With DFT (PBEsol), we obtain for a substitutional Al impurity at the Zn site (site 2 of 2) in HgCdZn2S4 (space group P3m1, No. 156) (1 in 8) a substitution energy E_sub of 0.36 eV.
Calculations on the epsilon-Ag3Sn(100) surface (space group Pmmn, No. 59) (4.8 Å film) with PET-MAD-S 1.6 (machine-learned potential) yield a γ_surf of 0.68 J m-2.
With DFT (PBE), we obtain for Pd substituting for Ru in RuNiSi4 (space group P4/mmm) (1 in 4) a substitution energy E_sub of 0.09 eV.
Calculations on neutral antisite S on the Te sublattice in Al4TeSeS2 (space group P3m1, No. 156) (72-atom cell) with HSE06 hybrid DFT yield a theoretical largest gap near EF of 1.566 eV and a theoretical highest occupied to lowest unoccupied eigenvalue gap of 1.566 eV.